| Crystal | Case | Functional | Remark | Al 2p3/2 core-level binding energy (CLBE, from the surface's pre-adsorption vacuum level, aligned to one measured peak) [eV] |
|---|---|---|---|---|
| clean a-Al2O3 slab | surface Al atom (bonded to 3 O, and to F of the adsorbate; 0.2 Å below the adsorbate-free surface's top heavy atom) beside intact adsorbed WF6, surface concentration Γ = 0.90 nm⁻² | PBEsol ΔSCF on r2SCAN+rVV10 geometries | its lab check passed, but had no case like this; one small patch, and a learned potential made the glass; partly dissociated, with a bond stretched by over 18%; its calibration, in a metal, may not carry over; at best metastable, as a reacted form is lower | 80.22 |
| AlN(0001), with three F for every four top Al atoms | surface Al atom (bonded to 3 N and F; 1.8 Å below the adsorbate-free surface's top heavy atom) beside intact adsorbed InMe3, coverage 1.00 per nm² | HSE06 ΔSCF on r2SCAN+rVV10 geometries | its lab check passed, but had no case like this; the slab has an unscreened polarization field; partly dissociated, with a bond stretched by over 18%; the slab's own field lowers the top's lines by roughly 0.55 eV against the substrate's; its calibration, in a metal, may not carry over; at best metastable, as a reacted form is lower; a bond of the surface opens | 80.98 |